Calculated properties

According to r²SCAN on r²SCAN+rVV10 geometries, the reaction Si-N + H2O → Si-OH + H-N of one molecule with one Si-N bond in a-SiCN:H (39 at.% H, Si36N22C28H54) (at a typical 1.72 Å bond making Si–N–Si angles of 120° and 127°, target Si bonded to 4 N, leaving N to 3 Si) (remark: not checked against measurements; the glass is a bond-switching model) has an encounter complex energy relative to the infinitely separated molecule and glass of -0.22 eV. According to r²SCAN+rVV10, the reaction Si-O + NH3 → Si-NH2 + H-O of one molecule with one Si-O bond in porous carbon-doped oxide (SiCOH) with a methyl-to-silicon ratio of 2:3 (Si27C18O45H54 supercell) (one 1.63 Å bond chosen for a low-energy final state, first coordination shell 3 O + 1 C around the attacked Si and 2 Si around the leaving O, whose bond angle is 138°) (remark: not checked against measurements; the glass is a bond-switching model) has an encounter complex energy relative to the infinitely separated molecule and glass of -0.36 eV.